Within transition-state theory on rev-vdW-DF2//r2SCAN+rVV10, the reaction SiH3CH3(g) → SiH3* + CH3* (dissociative adsorption; the two halves go to the two atoms of one dimer) at whichever two nearby dimer atoms give the lowest path (bare Si and bare Si) on clean Si(001)-(2×1) (A = 2.36 nm² per surface cell) (remark: r2SCAN+rVV10 missed its lab check on barriers) is found to have a log rate (base 10, s⁻¹ per free site) with the gas at 1 Torr as the initial state, at 400 °C of -4.5, a log rate (base 10, s⁻¹ per free site) with the gas at 1 Torr as the initial state, at 600 °C of -3.1, a log rate (base 10, s⁻¹ per free site) with the gas at 1 Torr as the initial state, at 800 °C of -2.1, a log rate (base 10, s⁻¹ per free site) with the gas at 1 Torr as the initial state, at 1000 °C of -1.5, a common logarithm of the rate constant in s⁻¹ for the adsorbed reactant to cross the barrier at 400 °C of 2.4 and a common logarithm of the rate constant in s⁻¹ for the adsorbed reactant to cross the barrier at 600 °C of 4.6. The etch step (*O)3SiF + FNO(g) → (*O)2SiF2 + *ONO (FNO breaking the Si-O back bond) on α-cristobalite SiO2(101) with a surface fluorine density of 4.9 nm⁻² (simulation cell of 1.63 nm²) was studied in transition-state theory on HSE06-D3(BJ)//r2SCAN+rVV10 with a CCSD(T) cluster correction (remark: r2SCAN+rVV10 missed its lab check on barriers; a lower path may exist), where its log10 of the rate of passage through the TS in s⁻¹ per free site from the gas-phase reactant at 1 Torr and 25 °C equals -6.9, its log10 of the rate of passage through the TS in s⁻¹ per free site from the gas-phase reactant at 1 Torr and 250 °C equals -3.4, its log10 of the rate of passage through the TS in s⁻¹ per free site from the gas-phase reactant at 1 Torr and 600 °C equals -1.3, its log10 of the rate constant in s⁻¹ for passage from the adsorbed state through the TS at 25 °C equals 0.6 and its log10 of the rate constant in s⁻¹ for passage from the adsorbed state through the TS at 250 °C equals 5.0. The reaction SiH4(g) → SiH3* + H* (dissociative adsorption; SiH3 goes to the C atom and H to the Si atom) at two bonded surface atoms (bare Si and bare C) on otherwise H-terminated 4H-SiC(11-20) (A = 1.07 nm² per surface cell) was studied in transition-state theory on RPBE//r2SCAN+rVV10 (remark: r2SCAN+rVV10 missed its lab check on barriers), where its log rate (base 10, s⁻¹ per free site) with the gas at 1 Torr as the initial state, at 1100 °C equals 0.7, its log rate (base 10, s⁻¹ per free site) with the gas at 1 Torr as the initial state, at 1350 °C equals 1.0 and its log rate (base 10, s⁻¹ per free site) with the gas at 1 Torr as the initial state, at 1600 °C equals 1.3. Within transition-state theory on RPBE//r2SCAN+rVV10, the etch step CH3Cl(g) → CH3 (on 1 O) + Cl (on 1 Mg) (CH3Cl breaking its C-Cl bond) on bare MgO(100) (1.41 nm² cell) (remark: not checked against measurements) is found to have a log10 of the rate of passage through the TS in s⁻¹ per free site from the gas-phase reactant at 1 Torr and 25 °C of -28.1, a log10 of the rate of passage through the TS in s⁻¹ per free site from the gas-phase reactant at 1 Torr and 250 °C of -14.9 and a log10 of the rate of passage through the TS in s⁻¹ per free site from the gas-phase reactant at 1 Torr and 600 °C of -7.6.